Calculated properties

formula; space group; system; method; result
NiCo3Si4; R3, rhombohedral; under uniaxial strain of -1.5% in the [1-100] direction; SevenNet-0 (machine-learned potential); "energy relative to the unstrained cell 1.677 meV/atom; uniaxial stress, positive in tension -3.286 GPa"
ordered Sn0.375Si0.625; Cmm2, orthorhombic; under uniaxial strain of +2% in the [100] direction; SCAN; "energy relative to the unstrained cell 3.345 meV/atom; uniaxial stress, positive in tension 2.188 GPa"
SiC3; P-4m2, tetragonal; biaxial ε_∥ = +4.5%, (001) plane; Tersoff (force field); "energy relative to the unstrained cell 208.2 meV/atom; mean in-plane stress, positive in tension 50.48 GPa"
Zr4GeSb7; Pm, monoclinic; +1.6% (001) biaxial strain, out-of-plane dimension fixed; PET-MAD-S 1.6 (machine-learned potential); "energy relative to the unstrained cell 7.289 meV/atom; mean in-plane stress, positive in tension 2.986 GPa"